Computed values

Q: What does PBEsol give for La8Pd2Se2SO3 (space group C2/m)?
A: The mean distance from S to its 6 nearest neighbours is 2.788 Å and the mean distance from O to its 6 nearest neighbours is 2.658 Å.

Q: What does r2SCAN give for ordered ZrSe0.25S0.75 (space group C2, monoclinic)?
A: The mean distance from S to its 6 nearest neighbours is 2.659 Å and the mean distance from Se to its 6 nearest neighbours is 2.690 Å.